First-principles data

With r²SCAN, we obtain for Sc₃InN₄ (Pmmm) (under biaxial strain of -2.4% in the (010) plane) a d_max from Sc to its first coordination shell of 2.320 Å and a (010) out-of-plane strain of 1.769 %.
Calculations on Sc₂InGaN₄ (Cmmm) (under biaxial strain of +3.6% in the (100) plane) with r²SCAN yield a d_max from Sc to its first coordination shell of 2.357 Å and a (100) out-of-plane strain of -1.420 %.
Calculations on Sc₄As₃S (Cmmm) (under biaxial strain of -2% in the (001) plane) with r²SCAN yield a d_max from Sc to its first coordination shell of 2.699 Å and a (001) out-of-plane strain of 1.213 %.
With r²SCAN, we obtain for wolframite-type ScTaO₄ (P2/c) (uniaxial [100] strain of +2%) a d_max from Sc to its first coordination shell of 2.186 Å and an average strain perpendicular to the loading direction of -0.782 %.
Calculations on ScO₂ (P1̄) (uniaxial [001] strain of +3%) with r²SCAN yield a d_max from Sc to its first coordination shell of 2.317 Å and an average strain perpendicular to the loading direction of -0.954 %.
With r²SCAN, we obtain for Sc₂Se₃ (Immm) (uniaxial [010] strain of +0.5%) a d_max from Sc to its first coordination shell of 2.720 Å and an average strain perpendicular to the loading direction of -0.112 %.
With r²SCAN, we obtain for ScCoIr2B2 (Cccm) (-2% biaxial strain in the (010) plane) a d_max from Sc to its first coordination shell of 3.098 Å and a (010) out-of-plane strain of 1.666 %.
With r²SCAN, we obtain for ScMo₅ (C2/m) (P = 6 GPa) a d_max from Sc to its first coordination shell of 3.153 Å and a volume change of -2.690 %.
With r²SCAN, we obtain for Sc₂InAlN₄ (Cmmm) a d_max from Sc to its first coordination shell of 2.238 Å.
With r²SCAN, we obtain for Sc₂GaAlN₄ (P2/m) (uniaxial [100] strain of +1%) a d_max from Sc to its first coordination shell of 2.255 Å and an average strain perpendicular to the loading direction of -0.231 %.
With r²SCAN, we obtain for YSc₂AlN₄ (Cmmm) (under biaxial strain of +2.4% in the (010) plane) a d_max from Sc to its first coordination shell of 2.304 Å and a (010) out-of-plane strain of -2.086 %.
With r²SCAN, we obtain for Y₂ZrScP₂ (Immm) (under biaxial strain of -0.8% in the (001) plane) a d_max from Sc to its first coordination shell of 2.835 Å and a (001) out-of-plane strain of 0.487 %.
With r²SCAN, we obtain for Sc2NiAs (Amm2) (-3% biaxial strain in the (001) plane) a d_max from Sc to its first coordination shell of 2.972 Å and a (001) out-of-plane strain of 2.221 %.
With r²SCAN, we obtain for Sc₃CuO₆ (P1̄) (under biaxial strain of -1.5% in the (010) plane) a d_max from Sc to its first coordination shell of 2.289 Å and a (010) out-of-plane strain of 0.808 %.
Calculations on Sc₅Nb₂O₁₂ (C2/m) (under biaxial strain of -1.5% in the (100) plane) with r²SCAN yield a d_max from Sc to its first coordination shell of 2.404 Å and a (100) out-of-plane strain of 1.405 %.
Calculations on Sc₄HfTiIr₆ (C2/m) (under biaxial strain of +0.5% in the (100) plane) with r²SCAN yield a d_max from Sc to its first coordination shell of 3.424 Å and a (100) out-of-plane strain of -0.420 %.